{"formula": "BaCaCu2Si2", "sg": "P-3m1", "xc": "AM05", "remark": "doubtful", "density of states within about 0.4 eV of the Fermi level [states/eV per atom]": 0.580}